When CaPbTe2 (space group P4/mmm) is calculated with PET-MAD-S 1.6 (machine-learned potential), the elastic modulus C$_{44}$ is 14.17 GPa, the isotropic Poisson ratio (VRH) is 0.261, the longitudinal acoustic velocity (polycrystalline average) is 3.398 km s⁻¹, the polycrystalline transverse sound velocity is 1.933 km s⁻¹ and the θ$_D$ from elastic constants is 197.9 K.